DFT results

r²SCAN+rVV10 predicts that the (10-11) surface of La3Pd4 (space group R-3) has an E_surf of 1.3 J/m². r²SCAN+U, scaled to measurement gives NaBa3SbO6 (space group R-3c, rhombohedral) (ion: Mn4+) a Mn⁴⁺ ²E emission energy (r2SCAN+U) of 1.83 eV. r²SCAN-D4 predicts that CHA-framework SiO₂ (2 Ge, Cu sited at Al) has a −ΔE_ads(CO) of 143 kJ/mol, a −ΔE_ads(N2) of 63.8 kJ/mol, a −ΔE_ads(CO2) of 41.5 kJ/mol and a restricting pore diameter of 3.1 Å. r²SCAN predicts that Ca2HfZrSb2 (space group P-4m2, tetragonal) has a net magnetic moment μ of 0.0 μ_B/atom.